Calculated properties

When Rh(CH3NC(CH3)NCH2)(CO)2* → Rh(CO)2* + CH3NC(CH3)NCH2* on Rh(111) is calculated with harmonic transition-state theory on rev-vdW-DF2 (remark: this method missed its lab check on barriers), the log10 of the reverse reaction rate per site in s⁻¹ at unit coverages and 300 °C is 8.6.
When MoO(HCl)NCl3* → MoONCl3* + HCl* on the Mo/N-terminated β-Mo2N(001) surface is calculated with harmonic transition-state theory on RPBE//rev-vdW-DF2 (remark: a lower minimum than the products' lies just after the saddle; only an estimate, as no saddle converged), the log10 of the reverse reaction rate per site in s⁻¹ at unit coverages and 300 °C is 12.1.
We ran harmonic transition-state theory on r2SCAN+rVV10//rev-vdW-DF2 on *SiCl → *Cl + *Si on TiSi2(111) (C54 phase, Si-terminated) (remark: the same calculation in rev-vdW-DF2 missed its lab check on barriers; the surface itself rearranges) and found that its log10 of the reverse reaction rate per site in s⁻¹ at unit coverages and 300 °C is 8.0.
When the reaction SiCl3OH* → SiCl2OH* + Cl* on Si-terminated Mo3Si(110) is calculated with harmonic transition-state theory on RPBE//rev-vdW-DF2 (remark: DFT didn't follow the whole path), the log10 of the reverse reaction rate per site in s⁻¹ at unit coverages and 300 °C is 2.2 and the log10 of the reactive sticking coefficient at 300 °C is -11.7.
When SiH4* → SiH3* + H* on Mo(110) precovered with 5.3 Cl/nm² (simulation cell of 1.12 nm² in the surface plane) is calculated with harmonic transition-state theory on rev-vdW-DF2 (remark: this method missed its lab check on clean surfaces' barriers; the layer rearranges into a higher form than its reference, and a lower one may exist), the log10 of the reverse reaction rate per site in s⁻¹ at unit coverages and 300 °C is 7.8 and the log10 of the reactive sticking coefficient at 300 °C, neglecting site blocking by the layer is 0.0.
We ran harmonic transition-state theory on optB88-vdW//rev-vdW-DF2 on CHC(a) → CH(a) + C(a), NiSi(111), Ni/Si termination (remark: the same calculation in rev-vdW-DF2 missed its lab check on barriers; the surface itself rearranges; the saddle has no imaginary mode on a rigid slab; the barrier may be too low, as DFT didn't follow the whole path) and found that its log10 of the reverse reaction rate per site in s⁻¹ at unit coverages and 300 °C is -1.6.
We ran harmonic transition-state theory on RPBE//rev-vdW-DF2 on the reaction SiCl3I* → SiCl2I* + Cl* on Si-terminated tetragonal WSi2(112) and found that its log10 of the reverse reaction rate per site in s⁻¹ at unit coverages and 300 °C is -5.3 and its log10 of the reactive sticking coefficient at 300 °C is -11.5.
We ran harmonic transition-state theory on rev-vdW-DF2 on Cl loss from adsorbed SiCl3N(C(CH3)(NCH(CH3)2))(CH(CH3)2) to give SiCl2N(C(CH3)(NCH(CH3)2))(CH(CH3)2)* and Cl* on the Si termination of NiSi2(111) (remark: this method missed its lab check on barriers; the saddle is mainly another motion than the bond's breaking) and found that its log10 of the reverse reaction rate per site in s⁻¹ at unit coverages and 300 °C is -3.9 and its log10 of the reactive sticking coefficient at 300 °C is -9.9.
We ran harmonic transition-state theory on optB88-vdW//rev-vdW-DF2 on *NH3 + *O → *NH2 + *OH on Cu(111) (remark: the same calculation in rev-vdW-DF2 missed its lab check on barriers) and found that its log10 of the reverse reaction rate per site in s⁻¹ at unit coverages and 300 °C is 9.6.
When the decomposition of adsorbed Ru(cyclo[C(CH2CH2)CHCHCHCHCH])(1,3-cyclohexadiene) to adsorbed Ru(1,3-cyclohexadiene) and adsorbed cyclo[C(CH2CH2)CHCHCHCHCH] on the (10-15) surface of ruthenium (chd: 1,3-cyclohexadiene) is calculated with harmonic transition-state theory on RPBE//rev-vdW-DF2 (remark: no saddle, and the path may rise further), the log10 of the reverse reaction rate per site in s⁻¹ at unit coverages and 300 °C is 1.1.
We ran harmonic transition-state theory on rev-vdW-DF2 on the reaction AlH(Me-amd)* → Al(Me-amd)* + H* on Ir(111) (Me-amd: N,N'-dimethylacetamidinate) (remark: this method missed its lab check on barriers) and found that its log10 of the reverse reaction rate per site in s⁻¹ at unit coverages and 300 °C is 12.7.
When CH3CHC(ads) → CH2CHC(ads) + H(ads) on Si-terminated tetragonal MoSi2(112) is calculated with harmonic transition-state theory on r2SCAN+rVV10//rev-vdW-DF2 (remark: the same calculation in rev-vdW-DF2 missed its lab check on barriers), the log10 of the reverse reaction rate per site in s⁻¹ at unit coverages and 300 °C is 2.3.
When the TiI4* + AlCl2* ⟶ AlCl2I* + TiI3* step at the Al-terminated γ-TiAl (110) slab is calculated with harmonic transition-state theory on RPBE//rev-vdW-DF2 (remark: may include the slab's own magnetism; DFT didn't follow the whole path), the log10 of the reverse reaction rate per site in s⁻¹ at unit coverages and 300 °C is 1.2.
When the splitting of molecularly adsorbed I2 into 2 I adatoms on the Si-terminated PtSi(011) facet (axes ordered b < a < c) is calculated with harmonic transition-state theory on optB88-vdW//rev-vdW-DF2 (remark: the same calculation in rev-vdW-DF2 missed its lab check on barriers; no saddle, as the path falls straight to the products; a reactant or product has no intact minimum), the log10 of the reverse reaction rate per site in s⁻¹ at unit coverages and 300 °C is 5.5.
When the dissociation of SiI3OC(CH3)(CHC(CH3)(O))* into acac* and SiI3* on Si-terminated CoSi2(111) (acac: acetylacetonate) is calculated with harmonic transition-state theory on RPBE//rev-vdW-DF2 (remark: only an estimate, as no saddle converged), the log10 of the reverse reaction rate per site in s⁻¹ at unit coverages and 300 °C is -5.0 and the log10 of the reactive sticking coefficient at 300 °C is -20.2.
When the reaction AlI3* + CoCl2* → AlClI3* + CoCl* on Al/Co-terminated CoAl(110) is calculated with harmonic transition-state theory on optB88-vdW//rev-vdW-DF2 (remark: the same calculation in rev-vdW-DF2 missed its lab check on barriers; the program warned about an electronic state; close to its periodic image, so may depend on the cell's size; only an estimate, as no saddle converged), the log10 of the reverse reaction rate per site in s⁻¹ at unit coverages and 300 °C is 11.9.
We ran harmonic transition-state theory on RPBE//rev-vdW-DF2 on the surface step NH3* + F* ⟶ NH2* + HF* on RuAl(100) terminated by Al and found that its log10 of the reverse reaction rate per site in s⁻¹ at unit coverages and 300 °C is 10.6.
We ran harmonic transition-state theory on optB88-vdW//rev-vdW-DF2 on *WF6 + *Si → *WF5 + *SiF on W(110) (remark: the same calculation in rev-vdW-DF2 missed its lab check on barriers) and found that its log10 of the reverse reaction rate per site in s⁻¹ at unit coverages and 300 °C is -10.8.
When the reaction Ti(CH3)CpCl2* + H* → TiCpCl2* + CH4* on Al-terminated Al3Ti(110) is calculated with harmonic transition-state theory on r2SCAN+rVV10//rev-vdW-DF2 (remark: the same calculation in rev-vdW-DF2 missed its lab check on barriers; may include the slab's own magnetism; the barrier may be far too high, as the path may not begin at the reactant's lowest pose), the log10 of the reverse reaction rate per site in s⁻¹ at unit coverages and 300 °C is -10.0.
We ran harmonic transition-state theory on optB88-vdW//rev-vdW-DF2 on the reaction Ti(N(CH3)2)CpN* + H* → TiCpN* + HN(CH3)2* on N/Ti-terminated TiN(100) (remark: the same calculation in rev-vdW-DF2 missed its lab check on barriers; the saddle is only one stage's, and another may be higher; a lower minimum than the products' lies just after the saddle; DFT didn't follow the whole path) and found that its log10 of the reverse reaction rate per site in s⁻¹ at unit coverages and 300 °C is 8.1.
We ran harmonic transition-state theory on optB88-vdW//rev-vdW-DF2 on SiI2(ads) → SiI(ads) + I(ads) on TiSi(210) (Si termination, b < c < a setting) (remark: the same calculation in rev-vdW-DF2 missed its lab check on barriers) and found that its log10 of the reverse reaction rate per site in s⁻¹ at unit coverages and 300 °C is 13.0 and its log10 of the reactive sticking coefficient at 300 °C is 0.0.
We ran harmonic transition-state theory on optB88-vdW//rev-vdW-DF2 on the reaction Al(C2H5)2(acac)* → Al(C2H5)(acac)* + C2H5* on Al/Ir-terminated IrAl(110) (acac: acetylacetonate) (remark: the same calculation in rev-vdW-DF2 missed its lab check on barriers) and found that its log10 of the reverse reaction rate per site in s⁻¹ at unit coverages and 300 °C is 1.8 and its log10 of the reactive sticking coefficient at 300 °C is 0.0.
When the reaction Si2H6* + F* → SiH3SiH2* + HF* on Si-terminated MnP-type RhSi(011) (axes b < a < c) is calculated with harmonic transition-state theory on RPBE//rev-vdW-DF2 (remark: an adsorbate has partly split; the barrier may be far too high, as the path may not begin at the reactant's lowest pose; probably too high; only an estimate, as no saddle converged), the log10 of the reverse reaction rate per site in s⁻¹ at unit coverages and 300 °C is 10.0.
We ran harmonic transition-state theory on RPBE//rev-vdW-DF2 on the elementary step SiHCl3* + * → SiCl3* + H* on Ni(111) (remark: the path may rise further; it probably has a faster way to split; only an estimate, as no saddle converged; further bonds break past the saddle) and found that its log10 of the reverse reaction rate per site in s⁻¹ at unit coverages and 300 °C is 4.9 and its log10 of the reactive sticking coefficient at 300 °C is -6.2.
We ran harmonic transition-state theory on optB88-vdW//rev-vdW-DF2 on AlH(CH3)2Cl* + Rh(CO)2* → Al(CH3)2Cl* + RhH(CO)2* on RhAl(110) (Al/Rh termination) (remark: the same calculation in rev-vdW-DF2 missed its lab check on barriers; the saddle has no imaginary mode on a rigid slab; the barrier may be far too high, as the path may not begin at the reactant's lowest pose) and found that its log10 of the reverse reaction rate per site in s⁻¹ at unit coverages and 300 °C is 8.1.
We ran harmonic transition-state theory on rev-vdW-DF2 on *SiClF2 → *SiClF + *F on TaSi2(10-12) (Si-terminated) (remark: this method missed its lab check on barriers; a lower minimum than the products' lies just after the saddle) and found that its log10 of the reverse reaction rate per site in s⁻¹ at unit coverages and 300 °C is 13.1.
When SiH2(CH3)2(a) → SiH2CH3(a) + CH3(a) on the cobalt (0001) surface is calculated with harmonic transition-state theory on RPBE//rev-vdW-DF2 (remark: the path may rise further; it probably has a faster way to split; only an estimate, as no saddle converged; further bonds break past the saddle), the log10 of the reverse reaction rate per site in s⁻¹ at unit coverages and 300 °C is 4.6 and the log10 of the reactive sticking coefficient at 300 °C is -7.1.
When the surface step Si3H8* + Br* ⟶ SiH3SiH2SiH2* + HBr* on Mo5Si3(110) terminated by Si is calculated with harmonic transition-state theory on r2SCAN+rVV10//rev-vdW-DF2 (remark: the same calculation in rev-vdW-DF2 missed its lab check on barriers; a bond is so stretched that an adsorbate may be little more than its pieces; only an estimate, as no saddle converged; a reactant or product has no intact minimum), the log10 of the reverse reaction rate per site in s⁻¹ at unit coverages and 300 °C is 12.8.
When the reaction Al(C2H5)2(dmap)* → Al(C2H5)(dmap)* + C2H5* on Al/Ni-terminated NiAl(110) (dmap: 1-dimethylamino-2-propoxide) is calculated with harmonic transition-state theory on RPBE//rev-vdW-DF2, the log10 of the reverse reaction rate per site in s⁻¹ at unit coverages and 300 °C is 5.7 and the log10 of the reactive sticking coefficient at 300 °C is -12.3.
When CNH* → CN* + H* on Al/Sc-terminated Al3Sc(111) is calculated with harmonic transition-state theory on RPBE//rev-vdW-DF2 (remark: the surface itself rearranges), the log10 of the reverse reaction rate per site in s⁻¹ at unit coverages and 300 °C is 4.9.
We ran harmonic transition-state theory on rev-vdW-DF2 on *SiH3I → *SiH2I + *H on NbSi2(10-12) (Si-terminated) (remark: this method missed its lab check on barriers; a bond is so stretched that an adsorbate may be little more than its pieces; it probably has a faster way to split; the saddle is mainly another motion than the bond's breaking) and found that its log10 of the reverse reaction rate per site in s⁻¹ at unit coverages and 300 °C is 0.3.
We ran harmonic transition-state theory on RPBE//rev-vdW-DF2 on the reaction Cu(CH3)* → Cu* + CH3* on Al-terminated θ-CuAl2(001) (remark: the surface itself rearranges; the saddle has no imaginary mode on a rigid slab) and found that its log10 of the reverse reaction rate per site in s⁻¹ at unit coverages and 300 °C is 7.5.